r2SCAN+rVV10 run on triclinic (NO2)8Pt(AsF6)7F6 (No. 2) (remark: the magnetic order is undecided) finished: magnetic moment per atom = 0.0 μB/atom
r2SCAN+rVV10 run on BaMg2In2 (I4/mmm) finished: magnetic moment per atom = 0.0 μB/atom